hexagonal CsUSe2 in #194 / r2SCAN+rVV10 / site moments (U): 2.66 μB / site moments (Se): -0.04 μB
CeRu2Si2 in I4/mmm / DFT-r2SCAN / site moments (Ce): 0.83 μB
tetragonal Ti2MnPt in #123 / DFT-r2SCAN / site moments (Ti): -0.83 μB / site moments (Mn): 2.98 μB / site moments (Pt): 0.07 μB
rhombohedral K4Ac3NpS8 in #166 / r2SCAN+rVV10 / site moments (Np): 3.69 μB
cubic Mn3Sn in #223 / DFT-r2SCAN / site moments (Sn): -0.05 μB
tetragonal CuAs2O6 in #136 / DFT-r2SCAN / site moments (Cu): 0.73 μB
NaMoF6 in C2/m / r2SCAN+U / site moments (Mo): 0.53 μB
monoclinic Ba2EuPaO6 in #14 / DFT-r2SCAN / site moments (Eu): 5.95 μB
monoclinic Rb3AgU2Se6 in #12 / r2SCAN+rVV10 / site moments (U): 2.05 μB
Cs2UF6 in P-3m1 / r2SCAN+U / site moments (U): 1.66 μB
cubic Fe3Si in #223 / DFT-r2SCAN / site moments (Fe): 2.64 μB / site moments (Si): -0.13 μB; vs measured: Fe3Si (Cu2MnAl type, Fm-3m): ordered moment 2.15 μB (for Fe, Fe II site)
triclinic Li2PuMo2O10 in #2 / DFT-r2SCAN / site moments (Pu): 1.64 μB
CuRhO3 in Cmmm / r2SCAN+U / site moments (Rh): -0.27 μB
rhombohedral CeCo12B6 in #166 / DFT-r2SCAN / site moments (Ce): -0.81 μB / site moments (B): -0.07 μB
trigonal CsLiRhF6 in #149 / DFT-r2SCAN / site moments (Rh): 0.58 μB
orthorhombic EuAl2S4 in #66 / DFT-r2SCAN / site moments (Eu): 6.90 μB
cubic KTlCu2F6 in #225 / DFT-r2SCAN / site moments (Cu): 0.77 μB / site moments (F): 0.08 μB
monoclinic Ra2TcF8 in #12 / DFT-r2SCAN / site moments (Tc): 1.71 μB
rhombohedral Ba2PdGa in #160 / r2SCAN+rVV10 / site moments (Pd): 0.07 μB / site moments (Ga): 0.07 μB
monoclinic Co2Ni5Pd5 in #12 / DFT-r2SCAN / site moments (Co): 2.16 μB
orthorhombic ScIn in #63 / DFT-r2SCAN / site moments (Sc): 0.23 μB
rhombohedral Cs2GaVF6 in #166 / r2SCAN+U / site moments (V): 1.55 μB
tetragonal CH3CeO7S in #76 / r2SCAN+U / site moments (Ce): 0.95 μB
hexagonal PuAgGa in #187 / DFT-r2SCAN / site moments (Pu): 5.11 μB / site moments (Ga): -0.08 μB
cubic Ni4PtIn in #216 / DFT-r2SCAN / site moments (Ni): 0.47 μB / site moments (Pt): 0.06 μB
hexagonal Ti2MnFe3 in #194 / DFT-r2SCAN / site moments (Ti): -1.12 μB / site moments (Mn): 2.87 μB / site moments (Fe): 2.47 μB
cubic TiTaV4 in #216 / DFT-r2SCAN / site moments (Ti): 0.23 μB / site moments (V): 0.18 μB
V3CoIr6 in P21/m / DFT-r2SCAN / site moments (Co): 1.79 μB
CoNiPdPt in I-4m2 / DFT-r2SCAN / site moments (Co): 2.25 μB / site moments (Ni): 0.96 μB / site moments (Pd): 0.36 μB / site moments (Pt): 0.46 μB
tetragonal La2NbRh3As4 in #115 / DFT-r2SCAN / site moments (Nb): 0.55 μB
rhombohedral Li4YPu3S8 in #166 / DFT-r2SCAN / site moments (Pu): 4.72 μB
monoclinic Fe5Co2 in #12 / DFT-r2SCAN / site moments (Co): 2.03 μB